Simulation summary

PBEsol+DMFT run on TiAu4 (I4/m, #87), Al atom occupying an Au lattice site, 6.25% Al-doped finished: largest paramagnetic-state d-shell local moment at long times = 0.503 Bohr magnetons, maximum short-time (τ = 0) d-shell moment = 1.703 Bohr magnetons
PBEsol+DMFT run on La2MnAuN (P4/mmm, #123), neutral vacancy on the La sublattice, 30-atom simulation cell finished: largest paramagnetic-state d-shell local moment at long times = 3.721 Bohr magnetons, maximum short-time (τ = 0) d-shell moment = 3.858 Bohr magnetons
PBEsol+DMFT run on TiMn2 (Fd-3m, #227) finished: largest paramagnetic-state d-shell local moment at long times = 0.751 Bohr magnetons, maximum short-time (τ = 0) d-shell moment = 2.167 Bohr magnetons
PBEsol+DMFT run on Y2Pd6B (R-3m, #166), (0001) surface, film thickness 9.3 Å finished: largest paramagnetic-state d-shell local moment at long times = 0.020 Bohr magnetons, maximum short-time (τ = 0) d-shell moment = 0.736 Bohr magnetons, quasiparticle mass enhancement = 1.009
PBEsol+DMFT run on InCr4NiSe8 (I-4m2, #119) finished: largest paramagnetic-state d-shell local moment at long times = 3.215 Bohr magnetons, maximum short-time (τ = 0) d-shell moment = 3.443 Bohr magnetons
PBEsol+DMFT run on V5S8 (C2/m, #12), Mo atom occupying a vanadium lattice site (site 2 of 3), 1 of 10 replaced finished: largest paramagnetic-state d-shell local moment at long times = 2.136 Bohr magnetons, maximum short-time (τ = 0) d-shell moment = 2.511 Bohr magnetons
PBEsol+DMFT run on Ni3CuO (Pm-3m, #221) finished: largest paramagnetic-state d-shell local moment at long times = 0.243 Bohr magnetons, maximum short-time (τ = 0) d-shell moment = 1.017 Bohr magnetons
PBEsol+DMFT run on AlB2-type MnB2 (P6/mmm), Pd substituting for Mn, 1 in 8 (remark: not the ground state) finished: largest paramagnetic-state d-shell local moment at long times = 2.317 Bohr magnetons, maximum short-time (τ = 0) d-shell moment = 2.822 Bohr magnetons
PBEsol+DMFT run on Ti3In2 (R-3m, #166), (0001) surface, film thickness 4.9 Å finished: largest paramagnetic-state d-shell local moment at long times = 1.162 Bohr magnetons, maximum short-time (τ = 0) d-shell moment = 1.899 Bohr magnetons
PBEsol+DMFT run on FeBi2HfO6 (P21/c) finished: largest paramagnetic-state d-shell local moment at long times = 3.862 Bohr magnetons, maximum short-time (τ = 0) d-shell moment = 3.882 Bohr magnetons
PBEsol+DMFT run on WMo2Al (P42/mmc, #131) finished: largest paramagnetic-state d-shell local moment at long times = 0.032 Bohr magnetons, maximum short-time (τ = 0) d-shell moment = 1.749 Bohr magnetons
PBEsol+DMFT run on YRu2Ga2B (P4/mmm, #123), neutral vacancy on the Ga sublattice, 24-atom simulation cell finished: largest paramagnetic-state d-shell local moment at long times = 0.084 Bohr magnetons, maximum short-time (τ = 0) d-shell moment = 1.479 Bohr magnetons
PBEsol+DMFT run on Rh3NiGa2 (P4/mmm, #123) finished: largest paramagnetic-state d-shell local moment at long times = 0.678 Bohr magnetons, maximum short-time (τ = 0) d-shell moment = 1.197 Bohr magnetons, quasiparticle mass enhancement = 1.942
PBEsol+DMFT run on MnCo3Se4 (P-43m), Cu substituting for Mn, 1 in 4 finished: largest paramagnetic-state d-shell local moment at long times = 0.618 Bohr magnetons, maximum short-time (τ = 0) d-shell moment = 2.151 Bohr magnetons
PBEsol+DMFT run on SrAgVTe3 (P21/m, #11) finished: largest paramagnetic-state d-shell local moment at long times = 2.424 Bohr magnetons, maximum short-time (τ = 0) d-shell moment = 2.773 Bohr magnetons
PBEsol+DMFT run on ScNbCo2 (P4/mmm, #123) finished: largest paramagnetic-state d-shell local moment at long times = 0.462 Bohr magnetons, maximum short-time (τ = 0) d-shell moment = 1.749 Bohr magnetons, quasiparticle mass enhancement = 1.662
PBEsol+DMFT run on CoNi (C2/m, #12), (001) surface, film thickness 11.3 Å finished: largest paramagnetic-state d-shell local moment at long times = 1.363 Bohr magnetons, maximum short-time (τ = 0) d-shell moment = 1.782 Bohr magnetons, quasiparticle mass enhancement = 2.866
PBEsol+DMFT run on Ti2WMn3 (P4/mmm, #123) finished: largest paramagnetic-state d-shell local moment at long times = 0.499 Bohr magnetons, maximum short-time (τ = 0) d-shell moment = 1.967 Bohr magnetons
PBEsol+DMFT run on FeRhPdZn (F-43m, #216), (110) surface, film thickness 6.3 Å finished: largest paramagnetic-state d-shell local moment at long times = 2.937 Bohr magnetons, maximum short-time (τ = 0) d-shell moment = 3.054 Bohr magnetons
PBEsol+DMFT run on MnFeSi2 (Fm-3m, #225) finished: largest paramagnetic-state d-shell local moment at long times = 0.255 Bohr magnetons, maximum short-time (τ = 0) d-shell moment = 1.751 Bohr magnetons
PBEsol+DMFT run on MoVPt2Se8 (P2, #3), two-dimensional crystal, 2L finished: largest paramagnetic-state d-shell local moment at long times = 0.468 Bohr magnetons, maximum short-time (τ = 0) d-shell moment = 1.809 Bohr magnetons, quasiparticle mass enhancement = 1.535
PBEsol+DMFT run on La2VRh3As4 (C222), Sb substituting for As (site 2 of 3), 1 in 12 finished: largest paramagnetic-state d-shell local moment at long times = 1.828 Bohr magnetons, maximum short-time (τ = 0) d-shell moment = 2.549 Bohr magnetons
PBEsol+DMFT run on Fe2NiAs (I4/mmm, #139), (100) surface, film thickness 5.2 Å finished: largest paramagnetic-state d-shell local moment at long times = 2.578 Bohr magnetons, maximum short-time (τ = 0) d-shell moment = 2.753 Bohr magnetons
PBEsol+DMFT run on W2MoVO8 (Cmm2) finished: largest paramagnetic-state d-shell local moment at long times = 0.761 Bohr magnetons, maximum short-time (τ = 0) d-shell moment = 1.744 Bohr magnetons, quasiparticle mass enhancement = 1.631
PBEsol+DMFT run on HfRhGe (P-62m, #189), (10-10) surface, film thickness 5.7 Å finished: largest paramagnetic-state d-shell local moment at long times = 0.093 Bohr magnetons, maximum short-time (τ = 0) d-shell moment = 1.255 Bohr magnetons, quasiparticle mass enhancement = 1.063
PBEsol+DMFT run on MnFe3Co3 (Fmm2) finished: largest paramagnetic-state d-shell local moment at long times = 1.983 Bohr magnetons, maximum short-time (τ = 0) d-shell moment = 2.621 Bohr magnetons
PBEsol+DMFT run on Ti3Cr3CN5 (P3m1, #156), neutral vacancy on the Cr sublattice (site 1 of 3), 48-atom simulation cell (remark: not the ground state) finished: largest paramagnetic-state d-shell local moment at long times = 2.764 Bohr magnetons, maximum short-time (τ = 0) d-shell moment = 3.022 Bohr magnetons
PBEsol+DMFT run on NbIrIn (P-62m, #189) finished: largest paramagnetic-state d-shell local moment at long times = 0.020 Bohr magnetons, maximum short-time (τ = 0) d-shell moment = 1.732 Bohr magnetons, quasiparticle mass enhancement = 1.072
PBEsol+DMFT run on trigonal LiNbO3 finished: largest paramagnetic-state d-shell local moment at long times = 0.015 Bohr magnetons, maximum short-time (τ = 0) d-shell moment = 1.359 Bohr magnetons
PBEsol+DMFT run on Co3Cu (R-3m, #166) finished: largest paramagnetic-state d-shell local moment at long times = 0.833 Bohr magnetons, maximum short-time (τ = 0) d-shell moment = 1.628 Bohr magnetons, quasiparticle mass enhancement = 2.302
PBEsol+DMFT run on VS2N3Br2 (P-1, #2), neutral vacancy on the S sublattice (site 1 of 2), 32-atom simulation cell finished: largest paramagnetic-state d-shell local moment at long times = 2.056 Bohr magnetons, maximum short-time (τ = 0) d-shell moment = 2.464 Bohr magnetons
PBEsol+DMFT run on ScNbGe (P4/nmm, #129), (001) surface, film thickness 7.4 Å finished: largest paramagnetic-state d-shell local moment at long times = 0.100 Bohr magnetons, maximum short-time (τ = 0) d-shell moment = 1.715 Bohr magnetons, quasiparticle mass enhancement = 1.042